Calculated properties

crystal	symmetry	method	result
trigonal Hf2Se8SnZr	#156	r²SCAN+D3(BJ)	minimum optical phonon frequency ω_min at the Γ point (imaginary modes negative) 14.95 cm^-1
tetragonal HfInMg2Rh4	#123	PET-OMat-S (machine-learned potential)	ΔHf -0.71 eV atom⁻¹